Calculated properties

an independent-particle absorption spectrum (r²SCAN, shifted to G0W0's gap) run on barium titanium tin oxide (Ba2TiSnO6) in Amm2, no. 38 finished: Δn(230 nm) = 0.157, index of refraction n for 230 nm light = 2.71, calculated absorption onset offset E_onset − Eg = 0.53 eV
an independent-particle absorption spectrum (r²SCAN, shifted to G0W0's gap) run on CaAs2O6 in P-31m finished: Δn(230 nm) = 0.073, index of refraction n for 230 nm light = 1.90, calculated absorption onset offset E_onset − Eg = 0.32 eV; vs experimental value: refractive index 1.635 (at 589 nm, greatest principal value)